r2SCAN predicts that phosphorus substituting for nitrogen paired with interstitial nitrogen in wurtzite GaN in P6$_{3}$mc (charge -1, atom: P with 1 N at 1.69 Å and 3 Ga at 2.14 to 2.40 Å, part of the defect) has a ground-state Bader charge of P of -0.09 e.

r2SCAN gives phosphorus at an interstitial site in TiAl in P4/mmm (lowest-energy site, P coordinated by 4 Ti and 2 Al) (remark: run without spin, though r2SCAN would give the crystal moments) a q$_{Bader}$(P) of -2.41 e and a V$_{Bader}$(P) of 21.6 Å³.

r2SCAN gives phosphorus substituting for silicon paired with sulfur substituting for oxygen in alpha-quartz SiO$_{2}$ in P3$_{2}$21 (charge +1, atom: P with 3 O at 1.53 to 1.55 Å and 1 S at 2.00 Å, part of the defect) a ground-state Bader charge of P of 3.30 e.

r2SCAN gives hydrogen at an interstitial site paired with hydrogen at an interstitial site in zinc blende InP in F$\bar{4}$3m (charge 0, atom: P with 4 In at 2.55 to 2.58 Å, 3.0 Å from the defect) a ground-state Bader charge of P of -0.82 e and a defect-induced change in the Bader charge on phosphorus of 0.00 e.

r2SCAN predicts that nitrogen substituting for phosphorus in zinc blende GaP (charge 0, atom: P with 4 Ga at 2.36 Å, 5.4 Å from the defect) has a ground-state Bader charge of P of -0.80 e and a defect-induced change in the Bader charge on phosphorus of 0.00 e.

r2SCAN gives phosphorus substituting for silicon paired with a vacancy on the silicon sublattice in β-Si$_{3}$N$_{4}$ (charge -3, atom: P with 4 N at 1.50 to 1.72 Å, part of the defect) a ground-state Bader charge of P of 3.43 e.

r²SCAN on r²SCAN+rVV10 geometries predicts that a P atom (bonded to 3 Ru of the surface) of reacted PCl3 (split into P (on Ru) and 3 × Cl (on Ru)) on clean Ru(0001) surface (adsorbate coverage of 0.99 per nm²) (remark: other products may be lower) has a Bader charge on P in the ground state of -0.13 e, a Bader charge on P in the core-hole state, including the charge of the hole of -0.44 e and a Bader electrons gained by the adsorbate upon core-hole creation (overestimates the charge transfer) of 1.32.

r2SCAN gives a substitutional phosphorus dopant paired with fluorine at an interstitial site in diamond-cubic Ge in Fd$\bar{3}$m (at the measured lattice, charge 0, atom: P with 4 Ge at 2.40 to 2.62 Å, part of the defect) a ground-state Bader charge of P of -0.60 e.